Relaxed structures from a DFT study of the reaction W-O + NH3 → W-NH2 + H-O of one molecule with one W-O bond in amorphous WO3

They can include metastable forms, forms that only their symmetry keeps from distorting, and reference structures, such as a clean host or a free molecule. Many lattices were held, and may come from another functional. Learned potentials proposed many of the starting structures, and made any amorphous part.

A cell of the film after the reaction (3 H, 1 N, 81 O and 27 W atoms), relaxed in r2SCAN+rVV10:
112
Lattice="12.829 -0.6131 0.3698 -0.6221 13.4066 -0.1375 0.381 -0.1346 13.0715" pbc="T T T"
O 2.981 6.702 0.049
W 3.753 11.826 0.056
O 4.882 0.148 0.357
O 6.341 2.218 0.358
O 1.375 8.794 0.413
H 0.74 5.463 0.461
O 5.018 10.784 0.591
W 10.269 0.024 0.84
O 8.849 1.282 0.759
W 7.966 2.96 0.892
O 8.879 7.231 0.909
O -0.214 10.916 1.07
W 10.199 8.29 1.155
N 0.766 6.099 1.253
O 10.903 12.188 1.412
W 2.171 7.413 1.547
O 5.995 7.391 1.478
O 7.071 4.584 1.58
O 2.806 11.746 1.681
O 3.646 8.656 1.75
H -0.013 5.946 1.894
O 8.305 12.272 1.896
W 5.576 1.284 1.953
O 9.738 9.744 2.119
O 9.343 3.38 2.303
O 6.992 9.861 2.283
O 11.155 7.471 2.467
W 5.35 8.997 2.485
W 6.531 6.004 2.576
O 10.635 0.92 2.666
O 6.978 2.013 2.743
O 4.144 2.138 2.701
O 5.561 -0.246 2.803
O 0.979 8.243 2.843
O 2.985 6.476 2.936
W 11.505 11.199 2.907
W 8.154 11.074 3.214
O -0.216 12.895 3.229
O 4.605 10.525 3.262
W 3.26 11.774 3.545
W 10.247 2.416 3.562
O 5.17 5.366 3.57
O 7.849 6.442 3.572
O 3.072 0.123 3.811
O 11.928 9.581 3.833
O 5.489 8.101 3.934
O 9.955 11.549 3.861
O 1.988 10.808 4.112
O 11.769 3.251 4.18
W 12.261 7.79 4.213
O 7.13 11.892 4.297
O 12.207 5.868 4.371
W 3.295 1.81 4.514
W 3.268 5.401 4.453
O 1.527 4.998 4.571
O 8.29 9.504 4.562
O 3.767 3.606 4.783
O 9.221 2.048 4.865
O 1.583 1.994 5.001
O 10.453 7.652 5.132
O 4.2 12.298 5.14
O 0.151 8.611 5.44
W 12.266 4.504 5.644
O 11.824 0.439 5.744
O 3.537 6.348 5.836
W 8.964 8.424 5.809
O 4.196 1.258 5.904
O 3.909 9.368 6.022
O 0.047 3.583 6.308
O 10.691 4.625 6.277
O 7.819 7.27 6.313
O 11.605 10.671 6.266
W 0.16 1.735 6.405
O 0.199 6.324 6.567
O 2.115 11.392 6.824
W 4.36 13.019 6.849
O 1.218 0.438 7.156
O 6.451 0.414 7.242
O 9.422 9.419 7.295
W 3.211 10.083 7.394
W 0.234 7.876 7.581
O 1.809 8.737 7.654
O 4.646 11.395 7.674
W 11.076 10.327 7.839
O 9.991 11.975 8.017
O 11.726 8.523 8.096
O 3.684 0.175 8.208
O -0.268 11.685 8.33
O 11.955 1.216 8.413
W 1.391 12.709 8.531
O 0.127 7.154 9.118
O 3.855 9.361 9.099
W 10.892 -0.027 9.283
O 2.254 11.369 9.42
O 9.405 0.638 9.781
O 1.545 0.352 9.921
O 10.264 10.157 9.937
O 11.054 12.61 10.531
W 3.218 9.944 10.73
O 1.422 9.361 10.912
O 4.401 11.338 11.244
W 10.609 10.76 11.566
O 3.924 8.674 11.666
O 12.355 10.565 11.93
H 3.699 7.19 12.417
O 2.37 11.023 12.42
O 9.52 12.069 12.423
O 8.954 3.579 12.573
O 10.04 9.404 12.562
W 0.72 9.874 12.654
O 11.79 0.819 13.043
O 12.099 8.093 12.998

A cell of the film after the gas was taken out (81 O and 27 W atoms), relaxed in r2SCAN+rVV10:
108
Lattice="12.829 -0.6131 0.3698 -0.6221 13.4066 -0.1375 0.381 -0.1346 13.0715" pbc="T T T"
O 5.009 0.102 0.24
O 6.462 2.181 0.281
O 1.465 8.761 0.47
O 5.087 10.733 0.5
O 9.036 1.381 0.631
W 10.422 0.096 0.778
W 8.043 2.986 0.846
O 8.861 7.311 0.845
O 2.166 6.154 1.14
W 10.194 8.335 1.147
O -0.126 10.902 1.079
O 6.224 7.429 1.426
O 11.009 12.224 1.387
O 3.903 8.481 1.494
O 7.024 4.531 1.592
O 2.86 11.737 1.552
O 8.392 12.412 1.844
W 5.709 1.202 1.857
W 2.29 7.687 1.865
O 9.771 9.829 2.08
O 7.099 10.012 2.196
O 9.38 3.431 2.283
W 5.553 9.053 2.371
W 6.532 5.993 2.543
O 11.009 7.476 2.515
O 10.773 1.004 2.578
O 4.307 2.09 2.597
O 5.016 13.067 2.554
O 7.13 1.888 2.651
O 0.759 8.22 2.833
W 11.58 11.208 2.874
O 4.561 10.437 3.114
W 8.255 11.235 3.177
O -0.121 12.864 3.223
O 5.012 5.532 3.417
W 3.274 11.772 3.418
W 10.303 2.452 3.519
O 2.966 7.148 3.55
O 7.821 6.298 3.619
O 3.141 0.127 3.676
O 5.733 8.21 3.845
O 11.848 9.586 3.842
O 10.028 11.656 3.821
O 1.982 10.812 3.961
O 11.791 3.274 4.211
O 7.215 12.051 4.246
W 12.085 7.778 4.273
W 3.374 1.835 4.384
O 3.687 3.655 4.52
W 3.254 5.542 4.511
O 12.049 5.882 4.483
O 8.3 9.649 4.529
O 1.513 5.142 4.562
O 9.267 1.998 4.786
O 1.66 1.94 4.928
O 4.226 12.247 5.016
O 10.314 7.701 5.198
O 0.056 8.628 5.456
O 11.87 0.477 5.71
O 4.316 1.288 5.748
W 12.263 4.489 5.705
W 8.857 8.575 5.835
O 3.853 9.249 5.984
O 3.634 6.059 6.078
O 11.537 10.71 6.235
W 0.263 1.725 6.333
O 0.187 3.582 6.278
O 7.627 7.494 6.295
O 10.715 4.476 6.409
O 0.163 6.344 6.62
O 2.135 11.349 6.731
W 4.405 12.961 6.726
O 6.506 0.335 7.125
O 1.273 0.38 7.06
O 9.337 9.543 7.325
W 3.205 10.035 7.344
W 0.162 7.912 7.603
O 4.669 11.335 7.55
O 1.742 8.76 7.665
W 11.056 10.38 7.828
O 3.739 0.138 8.072
O 11.64 8.558 8.064
O 10.027 12.058 8.051
O -0.243 11.687 8.269
O 12.113 1.228 8.386
W 1.446 12.675 8.436
O 3.868 9.302 9.037
O 0.022 7.234 9.156
W 11.04 0.038 9.306
O 2.28 11.316 9.316
O 1.644 0.337 9.825
O 9.605 0.77 9.862
O 10.32 10.201 9.931
O 11.208 12.618 10.522
W 3.252 9.863 10.688
O 1.458 9.269 10.931
O 4.432 11.308 11.147
O 4.003 8.665 11.638
W 10.714 10.79 11.552
O 12.455 10.532 11.932
O 2.428 10.97 12.362
O 9.639 12.111 12.397
O 10.114 9.44 12.537
O 8.975 3.713 12.567
W 0.793 9.834 12.659
O 11.982 0.817 12.963
W 4.222 11.658 13.013
O 12.15 8.087 13.06

A cell of the film with the gas or its products, at a minimum along the reaction's path (3 H, 1 N, 81 O and 27 W atoms), relaxed in r2SCAN+rVV10:
112
Lattice="13.3709 -1.4436 -0.6375 -1.4466 11.2492 -0.8458 -0.6031 -0.8131 14.2125" pbc="T T T"
O 10.357 9.057 -0.836
W 5.061 8.282 -0.651
O 1.696 6.657 -0.561
O 10.935 0.491 -0.524
O 6.469 4.526 -0.45
O 12.199 4.39 -0.323
O -0.255 8.28 -0.307
W 1.476 8.711 -0.067
O 5.88 7.006 0.119
O 3.403 8.39 0.173
O 5.908 9.706 0.206
O 1.972 1.871 0.336
W 7.077 0.281 0.462
O 1.411 10.46 0.469
O 4.443 2.709 0.743
W 3.608 1.058 1.11
O 5.331 0.396 1.361
O 8.007 1.074 1.633
H 7.176 6.333 1.801
O 1.388 8.235 1.91
H 7.913 7.703 2.343
N 7.578 6.782 2.629
O 3.108 1.352 2.826
O 5.214 7.54 2.75
H 8.366 6.238 2.978
O 3.346 9.867 3.177
W 1.783 9.23 3.377
O 0.688 10.687 3.519
W 5.985 7.051 4.204
O 3.102 3.278 4.461
O 6.676 5.277 4.461
O 4.297 5.908 4.553
W 2.434 1.361 4.727
O 7.535 7.933 4.883
O 1.689 8.244 4.881
O 0.844 1.807 5.141
O 4.997 8.57 5.127
W 3.549 4.613 5.555
O 1.957 5.697 5.572
O 7.859 3.145 5.776
O -0.446 6.885 6.006
O 3.33 1.155 6.176
W 7.083 4.585 6.202
O 5.171 4.092 6.252
O 8.442 5.875 6.313
W 1.166 7.123 6.48
O 5.909 6.719 6.567
W 8.038 7.74 6.74
O 9.57 8.47 6.821
W 4.889 8.317 6.922
O 3.249 7.602 7.018
O 2.772 4.132 7.232
O 6.805 9.014 7.197
O 0.852 8.845 7.349
O 4.517 10.011 7.67
O 7.2 4.506 8.131
O 1.192 6.049 8.07
O 8.129 0.655 8.348
O 11.877 4.144 8.303
O 0.488 3.415 8.639
O 7.832 6.997 8.587
W 0.023 9.83 8.671
W 1.836 4.431 8.812
O 5.149 7.777 8.925
O 0.169 -0.407 9.118
O -1.066 8.288 9.134
O 5.284 1.22 9.178
O 2.754 0.087 9.271
O 9.711 5.403 9.374
W 11.508 5.428 9.351
W 7.011 0.078 9.481
O 3.021 2.896 9.475
O 3.438 5.632 9.478
W 7.636 5.521 9.655
W 3.755 1.377 10.092
O 5.904 5.632 10.203
W 4.415 6.894 10.253
O 3.001 8.176 10.409
O 0.651 9.804 10.405
O 7.912 -0.984 10.589
O 7.971 3.932 10.644
O 7.227 1.456 10.839
O 1.448 4.807 10.757
O 11.068 7.245 10.964
O 8.742 8.999 10.956
O 4.468 -0.26 11.178
O 8.073 6.506 11.264
O 9.686 0.81 11.366
W 2.355 9.674 11.376
W 8.656 2.453 11.523
O 10.363 3.325 11.482
O 2.219 1.372 11.577
O 4.671 2.314 11.569
O -1.039 6.31 11.563
O 5.272 7.538 11.856
W 9.565 7.47 11.854
O 3.325 6.088 12.207
O -0.462 0.742 12.345
W 9.36 -0.713 12.353
O 1.238 8.345 12.44
W 1.983 4.842 12.489
O 3.74 9.416 12.546
W 11.267 4.592 12.564
W 0.938 1.594 12.819
O 0.554 3.361 12.79
O 9.875 5.662 12.897
O 8.262 2.567 13.169
O 3.115 3.621 13.233
O 7.761 -0.84 13.276
W 4.775 2.476 13.392
O 3.136 -0.33 13.486
O 5.828 0.948 13.642

A cell of the film with the gas or its products, at a minimum along the reaction's path (3 H, 1 N, 81 O and 27 W atoms), relaxed in r2SCAN+rVV10:
112
Lattice="13.3709 -1.4436 -0.6375 -1.4466 11.2492 -0.8458 -0.6031 -0.8131 14.2125" pbc="T T T"
O 10.571 9.108 -0.775
W 5.134 8.407 -0.677
O 1.8 6.703 -0.582
O 10.954 0.537 -0.397
O 6.538 2.04 -0.409
O 12.339 4.384 -0.38
O -0.183 8.296 -0.34
W 1.539 8.764 -0.082
O 5.917 7.073 0.037
O 1.775 1.659 0.207
O 3.478 8.477 0.162
O 5.929 9.83 0.223
O 4.213 2.746 0.549
O 1.425 10.475 0.451
W 7.037 0.421 0.559
W 3.526 1.167 1.002
N 6.196 4.446 1.143
H 6.175 5.474 1.069
O 5.282 0.501 1.325
H 7.162 4.182 1.358
O 7.924 1.163 1.795
H 5.617 4.167 1.935
O 1.447 8.211 1.882
O 3.037 1.453 2.737
O 6.121 7.327 2.73
O 3.482 9.721 3.126
W 1.877 9.199 3.34
O 0.852 10.704 3.48
W 6.133 7.072 4.414
O 3.242 3.321 4.465
O 4.437 5.929 4.549
O 6.894 5.353 4.594
W 2.605 1.371 4.689
O 1.743 8.221 4.845
O 7.709 7.85 5.002
O 5.092 8.56 5.158
O 1.069 1.799 5.288
W 3.684 4.633 5.582
O 2.109 5.728 5.588
O 8.033 3.163 5.919
O 3.663 1.141 6.022
O -0.357 6.786 5.972
O 5.315 4.112 6.254
W 7.233 4.59 6.343
O 8.569 5.892 6.492
W 1.23 7.126 6.46
O 5.964 6.755 6.702
W 8.155 7.751 6.919
O 3.313 7.72 7.038
W 4.972 8.371 7.006
O 9.685 8.477 7.02
O 6.91 9.062 7.205
O 2.898 4.159 7.256
O 0.83 8.849 7.262
O 1.304 6.096 8.073
O 7.249 4.535 8.243
O 11.888 4.158 8.258
O 8.173 0.771 8.539
O 6.068 -1.165 8.571
W 0.051 9.83 8.624
O 0.552 3.512 8.652
O 7.877 7.045 8.723
W 1.936 4.475 8.837
O 5.238 7.838 8.96
O 0.233 -0.339 9.139
O -1.078 8.316 9.071
O 2.838 0.046 9.18
O 5.322 1.32 9.301
W 11.546 5.442 9.312
O 9.761 5.433 9.418
O 3.032 2.887 9.491
O 3.554 5.674 9.468
W 7.024 0.157 9.621
W 7.683 5.548 9.803
W 3.722 1.344 10.106
O 5.953 5.669 10.311
W 4.471 6.959 10.29
O 0.71 9.746 10.332
O 3.066 8.224 10.367
O 7.912 -0.939 10.7
O 8.052 3.942 10.704
O 1.608 4.828 10.786
O 7.24 1.505 11.04
O 11.114 7.354 10.97
O 4.506 -0.263 11.137
O 8.708 9.012 11.128
O 1.981 1.18 11.405
O 8.152 6.514 11.365
W 2.391 9.694 11.366
O 9.729 0.828 11.452
O 10.44 3.342 11.468
O -0.979 6.354 11.523
W 8.733 2.474 11.627
O 4.318 2.176 11.766
O 5.373 7.684 11.845
W 9.663 7.51 11.944
O 3.404 6.281 12.132
O -0.734 1.114 12.267
O 1.307 8.341 12.41
W 9.373 -0.663 12.486
W 11.36 4.61 12.537
W 2.165 4.927 12.526
O 3.789 9.514 12.528
W 0.849 1.553 12.735
O 6.176 3.87 12.8
O 0.954 3.358 12.872
O 9.978 5.69 12.909
O 8.472 2.624 13.299
O 7.756 -0.657 13.377
O 3.117 -0.336 13.424
W 4.999 2.776 13.363
O 3.479 4.05 13.438

A cell of the film with the gas or its products, at a minimum along the reaction's path (3 H, 1 N, 81 O and 27 W atoms), relaxed in r2SCAN+rVV10:
112
Lattice="13.3709 -1.4436 -0.6375 -1.4466 11.2492 -0.8458 -0.6031 -0.8131 14.2125" pbc="T T T"
O 10.38 9.045 -0.819
W 5.014 8.335 -0.706
O 1.675 6.672 -0.595
O 10.907 0.446 -0.523
O 6.48 4.547 -0.531
O 12.256 4.385 -0.314
O -0.29 8.294 -0.336
W 1.431 8.738 -0.104
O 5.804 7.063 0.144
O 3.37 8.426 0.132
O 5.863 9.729 0.187
O 1.945 1.875 0.291
W 7.051 0.306 0.426
O 1.375 10.48 0.428
O 4.417 2.727 0.689
W 3.586 1.089 1.076
O 5.302 0.412 1.326
O 7.984 1.094 1.596
H 5.455 6.816 1.755
H 7.163 7.677 1.816
O 1.363 8.227 1.862
O 5.205 6.696 2.698
O 3.102 1.367 2.789
N 7.352 7.72 2.812
H 8.257 8.119 3.038
O 3.463 9.679 3.087
W 1.857 9.172 3.33
O 0.859 10.687 3.522
W 6.233 7.01 4.226
O 3.288 3.241 4.445
O 6.91 5.302 4.591
O 4.424 5.881 4.745
W 2.609 1.359 4.756
O 1.741 8.173 4.821
O 5.209 8.49 5.034
O 7.801 7.757 5.089
O 1.051 1.787 5.293
W 3.683 4.545 5.615
O 2.037 5.608 5.561
O 7.999 3.101 5.929
O -0.375 6.809 5.912
O 3.594 1.112 6.141
O 5.3 4.014 6.327
W 7.207 4.532 6.351
W 1.23 7.037 6.407
O 8.564 5.785 6.575
O 6.007 6.682 6.625
O 3.335 7.601 6.908
W 8.144 7.67 6.942
W 4.991 8.274 6.867
O 9.673 8.379 7.163
O 6.877 8.973 7.243
O 2.827 4.075 7.254
O 0.888 8.762 7.319
O 4.584 9.981 7.583
O 1.224 6.009 8.027
O 8.175 0.631 8.339
O 11.831 4.199 8.288
O 7.205 4.43 8.282
O 0.48 3.396 8.604
W 0.031 9.773 8.582
W 1.837 4.396 8.796
O 7.773 6.957 8.755
O 0.251 -0.44 8.884
O 5.134 7.752 8.891
O 5.306 1.19 9.145
O -1.116 8.328 9.126
O 2.784 0.055 9.229
W 7.03 0.049 9.441
W 11.466 5.457 9.368
O 3.426 5.632 9.445
O 3.018 2.87 9.467
O 9.677 5.371 9.481
W 7.572 5.471 9.809
W 3.768 1.342 10.05
W 4.369 6.909 10.227
O 5.834 5.597 10.294
O 0.657 9.803 10.339
O 2.977 8.187 10.371
O 7.897 -1.015 10.573
O 1.437 4.808 10.724
O 7.245 1.43 10.812
O 7.938 3.923 10.831
O 11.05 7.227 10.972
O 8.723 8.944 10.975
O 4.475 -0.253 11.162
O 9.697 0.748 11.346
W 2.31 9.691 11.345
O 8.019 6.487 11.39
O 2.218 1.364 11.546
O 4.676 2.32 11.526
O 10.358 3.26 11.531
W 8.657 2.38 11.571
O -1.064 6.286 11.552
O 5.255 7.563 11.83
W 9.558 7.43 11.894
O 3.294 6.126 12.167
W 9.346 -0.76 12.345
O -0.477 0.754 12.284
O 1.199 8.348 12.397
W 1.965 4.86 12.458
O 3.702 9.409 12.521
W 11.267 4.554 12.564
W 0.925 1.595 12.771
O 0.559 3.368 12.752
O 9.878 5.625 12.913
O 8.277 2.384 13.225
O 3.123 3.663 13.198
O 7.73 -0.856 13.252
W 4.768 2.506 13.338
O 3.107 -0.326 13.448
O 5.803 0.963 13.608

A cell of the film after the reaction (3 H, 1 N, 81 O and 27 W atoms), relaxed in r2SCAN+rVV10:
112
Lattice="13.3709 -1.4436 -0.6375 -1.4466 11.2492 -0.8458 -0.6031 -0.8131 14.2125" pbc="T T T"
O 10.387 9.042 -0.829
W 5.007 8.332 -0.705
O 1.669 6.669 -0.597
O 10.9 0.436 -0.523
O 6.474 4.545 -0.537
O 12.254 4.381 -0.317
O -0.296 8.291 -0.339
W 1.424 8.737 -0.106
O 5.8 7.062 0.145
O 3.363 8.424 0.132
O 5.857 9.727 0.187
O 1.94 1.872 0.288
W 7.045 0.304 0.423
O 1.367 10.478 0.427
O 4.411 2.724 0.686
W 3.581 1.087 1.075
O 5.295 0.409 1.324
O 7.977 1.091 1.592
H 5.479 6.776 1.752
H 7.132 7.747 1.832
O 1.357 8.224 1.86
O 5.224 6.66 2.695
O 3.096 1.366 2.787
N 7.325 7.771 2.828
H 8.22 8.188 3.061
O 3.464 9.665 3.084
W 1.856 9.166 3.329
O 0.864 10.684 3.521
W 6.227 7.011 4.23
O 3.282 3.24 4.443
O 6.909 5.303 4.594
O 4.416 5.882 4.746
W 2.609 1.357 4.756
O 1.736 8.167 4.82
O 5.199 8.485 5.036
O 7.797 7.749 5.096
O 1.051 1.78 5.297
W 3.676 4.543 5.613
O 2.028 5.604 5.56
O 7.989 3.095 5.926
O -0.383 6.807 5.911
O 3.598 1.112 6.138
O 5.293 4.012 6.325
W 7.201 4.528 6.351
W 1.222 7.033 6.406
O 8.558 5.778 6.582
O 5.999 6.677 6.628
O 3.328 7.596 6.91
W 8.138 7.665 6.948
W 4.985 8.268 6.871
O 9.667 8.375 7.171
O 6.87 8.967 7.245
O 2.821 4.074 7.253
O 0.883 8.76 7.316
O 4.578 9.977 7.585
O 1.217 6.006 8.026
O 8.167 0.626 8.337
O 11.825 4.196 8.283
O 7.196 4.424 8.284
O 0.475 3.392 8.603
W 0.024 9.769 8.579
W 1.831 4.393 8.795
O 7.765 6.951 8.759
O 0.248 -0.441 8.878
O 5.128 7.747 8.894
O 5.301 1.187 9.143
O -1.124 8.326 9.122
O 2.78 0.051 9.226
W 7.023 0.045 9.44
W 11.459 5.453 9.364
O 3.42 5.628 9.446
O 3.012 2.866 9.463
O 9.671 5.361 9.478
W 7.563 5.464 9.811
W 3.762 1.339 10.048
W 4.363 6.905 10.23
O 5.827 5.591 10.298
O 0.652 9.799 10.336
O 2.971 8.183 10.371
O 7.892 -1.02 10.571
O 1.431 4.806 10.722
O 7.24 1.424 10.814
O 7.931 3.917 10.835
O 11.046 7.219 10.961
O 8.717 8.939 10.97
O 4.471 -0.257 11.16
O 9.693 0.743 11.348
W 2.304 9.689 11.343
O 8.015 6.482 11.39
O 2.213 1.361 11.542
O 4.67 2.317 11.524
O 10.353 3.253 11.531
O -1.07 6.28 11.547
W 8.651 2.375 11.573
O 5.249 7.56 11.831
W 9.556 7.426 11.887
O 3.289 6.122 12.167
W 9.339 -0.766 12.344
O -0.482 0.749 12.28
O 1.193 8.345 12.396
W 1.959 4.856 12.457
O 3.696 9.406 12.521
W 11.263 4.548 12.56
O 0.553 3.364 12.749
W 0.92 1.591 12.768
O 9.875 5.62 12.908
O 7.724 -0.86 13.249
O 8.272 2.38 13.227
O 3.116 3.659 13.195
W 4.762 2.503 13.335
O 3.101 -0.328 13.446
O 5.796 0.959 13.605
